DFT results

TaF2⁻ formation by electron attachment to gas-phase TaHF2 with loss of a neutral hydrogen atom | B2GP-PLYP-D3(BJ)//ωB97X-D3(BJ) (remark: not checked against measurements; a ground state's spin is unsure) | thermochemical reaction threshold ΔE(0 K): 1.72 eV
the gas-phase reaction Al(N(CH3)2)2(Me-amd) → Al(N(CH3)2)2 + Me-amd, Me-amd: N,N'-dimethylacetamidinate | r2SCAN-D4//PBE0-D3(BJ) (remark: not checked against measurements) | reaction enthalpy at 298 K: 459.0 kJ mol⁻¹
bare W(110), inhibitor layer of methanethiol (bound by MeSH → CH3S* + ½ H2), 1.48 nm² cell | optB88-vdW//r2SCAN+rVV10 (remark: r2SCAN+rVV10 missed its lab check on layers' densities and losses; its electronic state is in doubt) | saturation coverage θ_sat (filled until no sites remain or further molecules gain over 2.0 eV less than the first): 8.1 molecules per nm²
dissociation of adsorbed CH3CH2C into adsorbed CH3CHC and an adsorbed H atom on Si-terminated IrSi(011) (axes b < a < c) | optB88-vdW//rev-vdW-DF2 (remark: the same calculation in rev-vdW-DF2 missed its lab check) | E_TS − E_IS, with the adsorbed reactant as initial state: 1.11 eV
wurtzite InN [P63mc], Na_In | DFT-HSE06 (remark: a further charge may be stable; this method missed its lab check) | highest stable defect charge state: 0.00 e | lowest stable charge state q: -1 e
CH3CCHC(CH2)O* → CH3CCHCCH2* + O* on the Sc/Si-terminated ScSi(010) surface (lattice constants c < a < b) | rev-vdW-DF2 (remark: this method missed its lab check) | E_TS − E_IS, with the adsorbed reactant as initial state: 0.89 eV
a-InGaZnO4 (cooling rate 3 K/ps), In atom (bonded to 6 O at 2.12 to 2.24 Å), undefected host, quenched structure no. 4 | HSE06 on r2SCAN geometries (remark: such values missed their lab check, which had only other elements; a learned potential made the glass) | ¹¹⁵In nuclear quadrupole coupling constant (C_Q): 110 MHz
clean Si(100)-p(2×2) with buckled dimers, Cl atom (in Cl2Nb; bonded to Nb; one of 2 alike) of reacted NbCl5 (split into Cl2Nb (on Si) and 3 × Cl (on Si)), adsorption density 0.85 nm⁻² | r2SCAN ΔSCF on r2SCAN+rVV10 geometries (remark: not checked against measurements; other products may be lower; less sure, as electrons probably drifted into a level that the hole pulls down) | Cl 2p3/2 XPS chemical shift from gas-phase NbCl5 (reference averaged over its chemically distinct Cl atoms bonded to Nb): -2.03 eV | final-state (screening) part of the Cl 2p3/2 shift (relative to Cl bonded to Nb in gaseous NbCl5, the mean over its unlike such atoms): -1.91 eV
Ru_1 on Co(0001), unreacted adsorbed state | r2SCAN+rVV10 (remark: this method missed its lab check) | binding energy relative to the free atom (positive = bound): 4.92 eV
m-HfO2, Si_Hf–H_i pair, charge 0, spin 1/2, about C1 symmetry, nucleus: Hf with 7 O at 2.04 to 2.24 Å, 3.37 Å from the atom with the most spin | r2SCAN on HSE06 geometries (remark: this charge is never the stable one; the isotropic part lacks core polarization) | ¹⁷⁷Hf isotropic hyperfine parameter a_iso: 11.6 MHz | ¹⁷⁷Hf dipolar HFC A_dip (A∥ = A_iso + 2A_dip): 0.83 MHz
zinc-blende GaSb, C_Ga, q = +1, defect density 1×10²⁰ cm⁻³, without phonon-carrier scattering | HSE06 (partly with r2SCAN force constants) + T-matrix and Boltzmann transport (remark: the same calculation in r2SCAN missed its lab check on dopants that give free carriers; the defect's scattering is probably a little low) | mean phonon relaxation rate due to defect scattering at 0.5 THz: 0.025 ns⁻¹ | mean phonon relaxation rate due to defect scattering at 1 THz: 0.65 ns⁻¹ | mean phonon relaxation rate due to defect scattering at 1.5 THz: 14 ns⁻¹ | mean phonon relaxation rate due to defect scattering at 2 THz: 57 ns⁻¹ | mean phonon relaxation rate due to defect scattering at 3 THz: 41 ns⁻¹
Cu [Fm-3m], Cl_Cu at the (111) CTB | DFT-r2SCAN (remark: not checked against measurements) | ΔE_seg (site adjacent to the fault plane, nearest position, negative = segregation favored): -0.051 eV | segregation energy at the lowest-energy site near the fault (negative = bound): -0.062 eV
amorphous indium gallium zinc oxide with an atomic ratio of In:Ga:Zn = 4:2:3, Ga atom (neighbours O at 1.82, 1.85 and 1.92 Å; H at 1.60 Å; nearest metal Zn at 2.84 Å; 1.6 Å from the defect) at an O vacancy holding one H (charge -1; as H on metal; the missing O was bonded to 1 In, 1 Ga and 2 Zn; nearest metals Ga at 1.7 Å, Zn at 2.1 Å, In at 2.5 Å, Zn at 2.9 Å and Zn at 3.5 Å) | LAK ΔSCF on r2SCAN geometries (remark: not checked against measurements; a learned potential made the glass; it may ionize in a larger cell; metals trap two of the electrons, and in HSE06 such forms are almost never as stable as charge +1; without the cell's charged background, about 0.2 eV higher per unit of positive charge) | Ga 2p XPS binding energy shift vs. the mean over Ga atoms in the defect-free film: 0.25 eV
metal-insulator-metal stack of amorphous HfO2 and amorphous SiO2 with TiN(001) electrodes (oxygen excess of 1.7 nm⁻²), Hf atom (bonded to 5 O at 2.00 to 2.28 Å and 1 N at 2.12 Å; bonded to the added N; 2.9 Å into the amorphous HfO2 from the electrode's outer plane) at interstitial N (2.1 Å into the amorphous HfO2 from the electrode's outer plane) in a stack | r2SCAN ΔSCF (remark: atoms' shifts narrowly missed their lab check; one small model of the interface; includes a wider rearrangement of the stack; without the defect, a final state screened by an electron from the metal, up to 1 eV under the poorly screened one; the frozen core made Hf's shifts 21% too large in test molecules) | Hf 4f binding energy shift with respect to the same atom without the defect: -0.19 eV
gas-phase reaction Ga(C5Me5) → Ga + C5Me5 | a collision-limit estimate on ωB97M(2)//PBE0-D3(BJ) (remark: not checked against measurements) | log10 k_∞ (s⁻¹), upper bound, 200 °C: -19.4 | log10 k_∞ (s⁻¹), upper bound, 300 °C: -12.9 | log10 k_∞ (s⁻¹), upper bound, 400 °C: -8.3
amorphous-phase ZrO2, one H2 molecule, one amorphous cell, at its Zr4O4 ring bottleneck, nearest atom 1.55 Å from the center in the gas-free matrix, minimum penetrant–matrix distance H–O 1.33 Å | rev-vdW-DF2 on r2SCAN+rVV10 geometries (remark: not checked against measurements; a learned potential made the glass; for the intact gas, which may also react with the glass) | overall permeation barrier along the optimal minimum-energy path (MEP) through the glass, referenced to the isolated gas species: 1.68 eV | E_a for diffusion (highest transition state on the easiest route through the glass vs. the most stable site): 1.58 eV